formula  symmetry  system  theory  remark  result
TmBiTe₃  P2₁/m, no. 11  neutral tellurium-site vacancy (VTe)  r2SCAN+D4  4f moments left out  net magnetic moment of the vacancy supercell relative to the pristine supercell 0.00 Bohr magnetons
HgIn4Te3  P21/m  -  r2SCAN+rVV10  -  modulus of rigidity 16 GPa; modulus of elasticity 42 GPa
Sc₄Te₃Se  Cmmm, no. 65  -  r2SCAN+rVV10  -  magnetization M 0.00 Bohr magnetons per atom
KCaI3  Cmcm  -  HSE06  -  magnetization M 0.00 Bohr magnetons per atom